orthorhombic KNaPdS2 (space group #36), (010) surface, 16.5 Å film; DFT-PBEsol; E_vac − E_CBM 3.37 eV
Cs2CaCdI6, (10-10)-oriented slab, about 7 Å thick, with Cl for the outermost I; rev-vdW-DF2; E_vac − E_CBM 2.64 eV
Mg2SeI2, Sb(Se) center in a sheet, 1 in 7; DFT (r2SCAN); E_vac − E_CBM 5.00 eV
monoclinic KLiMgO2 (space group #12), (100) surface, 9.3 Å film; DFT-PBEsol; E_vac − E_CBM 1.62 eV
monoclinic AsP (space group #11), nanosheet, 1 layer; rVV10; E_vac − E_CBM 4.15 eV
Ge2SeTe, nanosheet; hybrid DFT (HSE06) (remark: doubtful: it relaxed to a cell whose proportions differ from the given one's by over 8%); E_vac − E_CBM 3.22 eV
AcOH (space group R-3m), (10-10) surface, 3.6 Å film; DFT (LDA); E_vac − E_CBM 2.39 eV
β-tellurium monoiodide, nanosheet, 2 layers; rVV10; E_vac − E_CBM 5.11 eV
rhombohedral KCaBr3 (potassium calcium bromide) (space group #148), (10-11) surface, 12.5 Å film; HSE12; E_vac − E_CBM 1.63 eV
tetragonal Ag5F4Br (space group #87), (100) surface, 3.9 Å film; BEEF-vdW; E_vac − E_CBM 4.63 eV
Mg2SeTe (space group R-3m), (11-20) surface, 10.0 Å film; PBEsol+D4; E_vac − E_CBM 4.21 eV
PdGeSe4, nanosheet; hybrid DFT (HSE06); E_vac − E_CBM 5.05 eV
orthorhombic Cd3ZnS2Se2 (space group #38), (010) surface, 5.3 Å film; TASK; E_vac − E_CBM 2.72 eV
GaSb (space group R-3m), (11-20) surface, 8.7 Å film; DFT (LDA); E_vac − E_CBM 4.28 eV [experiment: GaSb (zinc blende, F-43m): electron affinity 4.06 eV]
RaCd2As2 (space group P-3m1), (11-20) surface, 6.8 Å film; DFT-PBEsol; E_vac − E_CBM 3.57 eV
rhombohedral PdPbF6 (space group #166), (11-20) surface, 3.7 Å film; hybrid DFT (HSE06); E_vac − E_CBM 5.93 eV
hexagonal KScO2 (space group #194), (11-20) surface, 6.4 Å film; SG4; E_vac − E_CBM 0.83 eV
tetragonal Cd3Zn2SeTe4 (space group #119), (100) surface, 6.6 Å film; DFT (LDA); E_vac − E_CBM 4.18 eV
marcasite-type osmium ditelluride, (010) surface, 12.8 Å film; N12; E_vac − E_CBM 4.37 eV
Ba2PN3 (space group P-1), (001) surface, 12.5 Å film; hybrid DFT (HSE06); E_vac − E_CBM 0.93 eV
monoclinic MgZrTiO5 (space group #12), (100) surface, 10.0 Å film; rMS-RPBEl; E_vac − E_CBM 4.04 eV
tetragonal Li3NbO4 (lithium orthoniobate) (space group #139), (100) surface, 6.1 Å film; optB88-vdW; E_vac − E_CBM 4.63 eV
CaAuSb (space group P63mc), (10-10) surface, 8.1 Å film; SG4; E_vac − E_CBM 3.72 eV
monoclinic ZnSeF (space group #5), (100) surface, 10.2 Å film; DFT-PBEsol; E_vac − E_CBM 4.87 eV